First-principles data

SevenNet-0 (machine-learned potential) predicts that ordered Cs0.5K0.5HO (#1) (remark: doubtful: the cell and its end members may not have kept one structure) has a ΔH_mix relative to CsHO (Cmc21) and KHO (Cmc21) of 27.26 meV/atom.